DFT results

Crystal; System; Functional; Remark; Result
In-Zn-O in the amorphous phase (In:Zn at. ratio 1:3); "O atom (neighbours Zn at 1.89 Å (which has 3 O), Zn at 2.06 Å (4 O), Zn at 2.06 Å (4 O), In at 2.25 Å (5 O); 1.57 Å from the defect) at an O vacancy (charge +2; the missing O was bonded to 1 In and 3 Zn; nearest metals Zn at 2.1 Å, Zn at 2.1 Å, In at 2.5 Å, Zn at 2.8 Å and In at 3.3 Å)"; HSE06 ΔSCF on r²SCAN geometries; "not checked against measurements; a learned potential made the glass; without the cell's charged background, about 0.2 eV higher per unit of positive charge"; E_B(O 1s) − ⟨E_B(O 1s, defect-free film)⟩ 1.23 eV
SiO2(101) (α-cristobalite, single SiOH: 4.9 nm⁻²); "O atom (in C3H9O4Si; bonded to 2 O) of the adsorbed product of the step O-SiHMe(OEt)* + O3 → O-SiH(OEt)(OOOMe)* (earlier: SiHMe(OEt)2 binds at O-H and loses OEt as EtOH), surface coverage 0.61 nm⁻²"; r²SCAN ΔSCF on r²SCAN+rVV10 geometries; "not checked against measurements; the product may have lower forms; less sure, as electrons probably drifted into a level that the hole pulls down"; "O 1s binding energy shift referenced to O bonded to 2 O in the free O3 molecule -6.79 eV; final-state relaxation contribution to the O 1s core-level shift, referenced to O bonded to 2 O in the free O3 molecule -2.23 eV"
a-InGaZnO4 functionalized with OH at 6.9 groups/nm²; "O atom (in ClH2OSi; bonded to H and Si; donating an H bond to O) of the adsorbed product of the step O-SiHCl2* + H2O → O-SiHCl(OH)* + HCl (earlier: SiHCl3 binds at O-H and loses Cl as HCl), surface coverage 0.86 nm⁻²"; r²SCAN ΔSCF on r²SCAN+rVV10 geometries; "not checked against measurements; one small patch, and a learned potential made the glass; the surface is metastable, as it has a lower form; the product may have lower forms"; "O 1s XPS peak shift in binding energy, referenced to O with 2 bonded H neighbours in H2O vapour -3.23 eV; ΔBE_initial(O 1s) vs. O bonded to 2 H in H2O(g) -0.70 eV; final-state contribution to the O 1s core-level shift relative to O bonded to 2 H in gas-phase H2O -2.53 eV"
Ga-Zn-O in the amorphous phase (Ga:Zn at. ratio 1:1); "O atom (of a hydroxyl; neighbours Ga at 1.86 Å (which has 4 O), Zn at 2.16 Å (4 O), Zn at 2.20 Å (4 O); H at 1.046 Å; 1.05 Å from the defect) at interstitial H (charge -1; as a hydroxyl; nearest metals Ga at 2.3 Å, Zn at 2.4 Å, Zn at 2.6 Å, Zn at 2.7 Å and Zn at 2.9 Å)"; LAK ΔSCF on r²SCAN geometries; "a learned potential made the glass; metals trap two of the electrons; without the cell's charged background, about 0.2 eV higher per unit of positive charge"; E_B(O 1s) − ⟨E_B(O 1s, defect-free film)⟩ 1.14 eV
interface model of orthorhombic Hf0.5Zr0.5O2(100) on a-SiO2; "O atom (bonded to 1 Si at 1.60 Å and 1 Hf at 2.03 Å with an angle of 100°; 4.4 Å from the defect's centre; 0.7 Å into the amorphous SiO2 from the interface) at an O vacancy (charge 0; 0.6 Å into the amorphous SiO2 from the interface) in a stack"; HSE06 ΔSCF; "atoms' shifts narrowly missed their lab check; one small model of the interface; the alloy is an ordered stand-in; includes a wider rearrangement of the stack"; defect-induced shift in the O 1s binding energy of the same atom 0.01 eV
nitrogen-containing SiO2 on the ±(0001) surfaces of 4H-SiC; "O atom (bonded to 2 Si at 1.59 to 1.70 Å with an angle of 134°; 1.8 Å from the defect's centre; 2.1 Å into the amorphous SiO2 from the interface at the C face (000-1) of 4H-SiC) at an O vacancy (charge +2; 1.5 Å into the amorphous SiO2 from the interface at the C face (000-1) of 4H-SiC) in a stack"; HSE06 ΔSCF; "atoms' shifts narrowly missed their lab check; one small model of the interface"; defect-induced shift in the O 1s binding energy of the same atom 2.18 eV
Hf0.5Zr0.5O2/SiO2 on Si(001); "O atom (bonded to 2 Si at 1.63 to 1.65 Å with an angle of 166°; 4.7 Å from the defect's centre; 2.6 Å into the amorphous SiO2 from the Si/SiO2 interface at the channel's lower face) at an O vacancy (charge 0; 0.9 Å into the amorphous Hf0.5Zr0.5O2 from the SiO2/Hf0.5Zr0.5O2 interface nearest the channel's lower face) in a stack"; PBEsol ΔSCF on HSE06 geometries; "atoms' shifts narrowly missed their lab check; one small model of the interface"; "O 1s core-level shift relative to the mean binding energy inside the defect-free amorphous SiO2 on the channel's upper face -0.05 eV; initial-state term of the O 1s binding-energy shift relative to the average line in the amorphous SiO2 on the channel's top face without the defect 0.15 eV; screening contribution to the O 1s CLS vs. the mean line in defect-free amorphous SiO2 on the upper face of the channel -0.20 eV"
(111)-oriented bixbyite In2O3 with a bare surface; "O atom (bonded to H and C, and to In of the surface; donating an H bond to O) of intact adsorbed iPrOH, surface coverage 0.56 nm⁻²"; r²SCAN ΔSCF on r²SCAN+rVV10 geometries; not checked against measurements; "O 1s core-level shift (CLS) vs. O bonded to H and C in gas-phase iPrOH -0.58 eV; initial-state part of the O 1s shift (relative to O bonded to H and C in gaseous iPrOH) 1.47 eV; final-state (screening) part of the O 1s shift (relative to O bonded to H and C in gaseous iPrOH) -2.05 eV"
TiN(111), with a full layer of NH in the places of the next N; "O atom (bonded to C and Hf; accepting an H bond from N; one of 4 alike) of intact adsorbed Hf(OMe)4, coverage 1.08 per nm²"; RPBE ΔSCF on r²SCAN+rVV10 geometries; "not checked against measurements; an idealized termination; the hole is probably overscreened in this small cell"; core-level O 1s binding-energy shift (relative to O bonded to C and Hf in gaseous Hf(OMe)4, after adding the adsorbate-free surface's work function) -3.80 eV
clean Ti(0001); "O atom (in CHO2; bonded to C, and to 3 Ti of the surface; one of 2 alike) of reacted HCOOH (split into CHO2 (on Ti) and H (on Ti)), surface coverage 0.84 nm⁻²"; RPBE ΔSCF on r²SCAN+rVV10 geometries; "not checked against measurements; other products may be lower"; BE(O 1s) + Φ(adsorbate-free surface) − BE(O 1s, O bonded to C in HCOOH gas) -2.35 eV
In-Zn-O in the amorphous phase (In:Zn at. ratio 1:2); "O atom (neighbours In at 2.14 Å (which has 5 O), In at 2.14 Å (6 O), In at 2.16 Å (6 O); 2.52 Å from the defect) at interstitial H (charge -1; as H on metal; nearest metals Zn at 1.6 Å, In at 2.2 Å, Zn at 2.4 Å, In at 3.1 Å and Zn at 3.1 Å)"; HSE06 ΔSCF on r²SCAN geometries; "not checked against measurements; a learned potential made the glass; usually not the lowest form at this charge; without the cell's charged background, about 0.2 eV higher per unit of positive charge"; E_B(O 1s) − ⟨E_B(O 1s, defect-free film)⟩ -0.67 eV
clean Pd(111); "O atom (bonded to C, and to Pd of the surface; accepting an H bond from O) of intact adsorbed hexafluoroacetylacetone (enol), surface coverage 0.95 nm⁻²"; PBEsol ΔSCF on r²SCAN+rVV10 geometries; not checked against measurements; core-level O 1s binding-energy shift (relative to O bonded to C in gaseous Hhfac, after adding the adsorbate-free surface's work function) -3.14 eV